DFT results

Compound  Space group  System  Method  Result  observed
Os2Th  P63/mmc, hexagonal  ISPIN = 1  PBE  shear modulus 34 GPa; Young's modulus 96 GPa  -
La2LuSi2  P4/mbm  -  r2SCAN  net magnetic moment 0.00 μB/atom  -
AlBaNaP2  Cmme, orthorhombic  -  HSEsol  formation energy -0.89 eV/atom  -
Be2C2Y  P-3m1, trigonal  -  r2SCAN  formation energy -0.16 eV/atom  -
CsNdSe3Zn  Cmcm, orthorhombic  -  PBE  volume 32.9 Å³/atom  -
Br3Ca2O12  P1, triclinic  -  PBEsol  volume 14.5 Å³/atom  -
AuC4Li3  R-3m, rhombohedral  -  r2SCAN  density 4.03 g/cm³; energy above competing phases 326 meV/atom; cohesive energy 4.70 eV/atom  -
GeNNaO  Pca21, orthorhombic  -  r2SCAN  net magnetic moment 0.00 μB/atom  -
hieratite (F6K2Si)  -  -  r2SCAN+rVV10  density 2.93 g/cm³; energy above competing phases 5 meV/atom; cohesive energy 4.79 eV/atom  density = 2.66 g/cm³ (cubic)
BeF5Sb  Pnma, orthorhombic  -  r2SCAN+rVV10  formation energy -2.89 eV/atom  -
O3PbSi  Pm-3m, cubic  -  r2SCAN  density 9.21 g/cm³; energy above competing phases 412 meV/atom; cohesive energy 5.16 eV/atom  O3PbSi (alamosite, monoclinic, P2/c): density = 6.49 g/cm³
K3NaS2  Ibam, orthorhombic  -  DD-r2SCANH  excess of the least direct gap over the band gap by DD-r2SCANH 0.00 eV  -